| compound | symmetry | system | theory | remark | result |
|---|---|---|---|---|---|
| Ni₈MgMn₃Sn₄ | Pm3̄m | - | SevenNet-0 (machine-learned potential) | - | formation energy per atom -0.22 eV atom⁻¹ |
| AgInI₄ | P2/m | neutral I vacancy defect (next to 1 Ag and 2 In), 24-atom supercell, referenced to the pure elements | vdW-DF-cx | doubtful: it includes the strain energy of another functional's geometry | energy of formation 2.43 eV |
| PdS₂ | - | neutral Pd vacancy defect in a sheet, 24-atom supercell, S-rich conditions | DFT (PBEsol) | - | energy of formation 1.59 eV |
| TiPdSi2 | P21/m | (010) surface, 5.3 Å film | DFT (PBE) | - | D(E) averaged from about 0.2 eV below to about 0.2 eV above E_F 0.693 states/eV per atom |